formula & space group & system & theory & remark & result & experimental value \\
\hline
Y3CuAl3 & P-1 & Ga-for-Al substitution (next to 2 Al), 1 in 12 & DFT (LDA) & doubtful: it includes the strain energy of another functional's geometry & substitution energy -0.66 eV & - \\
Mg2BiPO6 & Cmcm & Si-for-Bi substitution, 1 in 4 & r2SCAN+D3(BJ) & - & net spin moment of the cell 1 μB; largest spin moment on one atom 0.182 μB & - \\
MoCr4 & I4/m & (110) face, 9.1 Å film & DFT (r2SCAN) & - & density of states within about 0.2 eV of the Fermi level 0.802 states/eV per atom & - \\
Sr3In4Al2 & C2/m & - & r2SCAN+D3(BJ)-ATM & - & formation energy -0.47 eV per atom & - \\
Mg3Zn4O7 & Imm2 & neutral O vacancy (site 3 of 4), 28-atom cell & r2SCAN+D3(BJ)-ATM & - & theoretical widest gap near the Fermi level 1.839 eV; theoretical gap between filled and empty levels 1.839 eV & - \\
beta-Mg2Si & - & neutral Mg vacancy, 48-atom cell, Si-rich & DFT (PBEsol) & doubtful & formation energy 1.57 eV & - \\
CdHgSe2 & C2/c & - & DFT (PBEsol) & - & electron effective mass 0.55 electron masses & - \\
ScHf2NiCu2Al3 & Amm2 & - & DFT (PBEsol) & - & density of states within about 0.4 eV of the Fermi level 0.610 states/eV per atom & - \\
simple cubic Po & - & - & HSE12 & - & theoretical band gap 0.00 eV & band gap 0 eV (metallic, no gap) \\
NiAgAl2 & P4/mmm & (110) face, 8.2 Å film & TM & doubtful & density of states within about 0.2 eV of the Fermi level 0.458 states/eV per atom & - \\
TaPd & P4/mmm & (101) face, 11.5 Å film & DFT (r2SCAN) & - & density of states within about 0.2 eV of the Fermi level 0.956 states/eV per atom & - \\
zinc-blende GaAs & F-43m & Sb substituting for Ga, 1 in 16 & PBEsol+D3(BJ) & - & theoretical gap between filled and empty levels 0.000 eV & - \\
Ga6AlP5As2 & Cm & neutral As vacancy (site 1 of 2), 42-atom cell, from the pure elements & PBEsol+D3(BJ) & doubtful: it includes the strain energy of another functional's geometry & formation energy 3.53 eV & - \\
La2Cr2C3 & C2/m & Fe-for-Cr substitution, 1 in 8 & vdW-DF-cx & doubtful: it includes the strain energy of another functional's geometry & substitution energy 0.01 eV & - \\
Ba3Pd2Ge4 & - & slab model of the (110) surface, about 8 Å thick (on the ordered crystal's own axes), with Ni for the outermost Pd & rev-vdW-DF2 & - & work function 3.21 eV & - \\
Mg4Cu2Zn & R-3m & - & DFT (r2SCAN) & - & formation energy -0.03 eV per atom & - \\